DFT results

compound, space group, system, method, remark, result
211 MAX phase vanadium aluminium carbide, -, under biaxial strain of -0.5% in the (112̄0) plane, DFT-HSE06, without LO-TO splitting, highest zone-center phonon frequency 722 cm-1
Cd₂Pb₂SSe₃, "P3m1, No. 156", -, DFT (LDA), doubtful, mean electron effective mass 0.26 m_e
V₂Fe, "P3̄m1, No. 164", at 5 GPa, HISS, without LO-TO splitting, highest zone-center phonon frequency 345 cm-1
Li₂RaSnSe₄, "I4̄2m, No. 121", -, DFT-PBEsol, -, mean electron effective mass 0.45 m_e
B2AsSb, R3m, "+2.4% biaxial strain in the (0001) plane, other dimensions held", sX-LDA, -, computed band gap 1.06 eV
vanadium(IV) telluride, "P3̄m1, No. 164", -, HSE06+D3(BJ), without LO-TO splitting, highest zone-center phonon frequency 269 cm-1
MgSc3Cu2, P4/mmm, -, HISS+SOC, -, volume 19.6 Å³/atom
TaAu₂, "I4/mmm, No. 139", -, RPA@PBEsol, doubtful: it includes the strain energy of another functional's geometry, formation energy 0.01 eV/atom
AlGaP₂, "P4̄m2, No. 115", "SL with (m, n) = (2, 2)", OFR2, -, volume 20.2 Å³/atom
CaMgSbCl, "R3̄m, No. 166", in the unit cell of CaMgAsCl, PET-OMAD-S+D3(BJ) (machine-learned potential), doubtful: it relaxed to a cell whose proportions differ from the given one's by over 8%; without LO-TO splitting, highest zone-center phonon frequency 311 cm-1
ZrSn₂S₂Se₄, "P3m1, No. 156", [0001] axis strained uniaxially by +1.2%, rVV10, -, volume 25.9 Å³/atom
BaRuIrGe₂, "I4̄m2, No. 119", -, DFT-r2SCAN, -, "density of states within about 0.2 eV of the Fermi level 0.385 states/eV per atom; Drude plasma energy (mean over directions) 3.503 eV; Drude plasma energy (in the basal plane) 2.963 eV; Drude plasma energy (along c) 4.388 eV; resistivity times mean free path, ρλ (mean over directions) 21.28 10⁻¹⁶ Ω m²; resistivity times mean free path, ρλ (in the basal plane) 30.42 10⁻¹⁶ Ω m²"